gas-phase reaction SiBr2 → SiBr + Br | RPBE//PBE0-D3(BJ) | enthalpy of reaction at 298 K: 339.8 kJ/mol
gas-phase reaction Mo(MeCp)(CO)(NO) + cyclo[NHSiH2NHSiH2] → MoH(cyclo[NSiH2NHSiH2])(MeCp)(CO)(NO), second reactant: a molecular model of a silazane ring of two Si; surface modeled: silicon nitride | r2SCAN-D4//ωB97X-D3(BJ) (remark: not checked against measurements; a structure keeps a stray imaginary mode) | ΔH_rxn at 298 K: -92.9 kJ/mol
gas-phase reaction Hf(CH3O)(MeCp)2(CH3) + cyclo[CH2SiH2CH2SiH2] → Hf(CH2SiH2CH2SiH2CH3)(CH3O)(MeCp)2, second reactant: a molecular model of a carbosilane ring of two Si; surface modeled: a low-k organosilicate | r2SCAN-D4//ωB97X-D3(BJ) (remark: not checked against measurements) | ΔH_rxn at 298 K: -106.3 kJ/mol
gas-phase reaction AsH2(NHtBu) → AsH2(NH2) + Me2C=CH2 | r2SCAN-D4//PBE0-D3(BJ) (remark: not checked against measurements) | enthalpy of reaction at 298 K: 66.8 kJ/mol